At the r2SCAN+rVV10 level, Ga2AlNP2 [I-4m2] (uniaxially strained by -1.5% along [001]) shows a calculated smallest direct gap of 1.171 eV.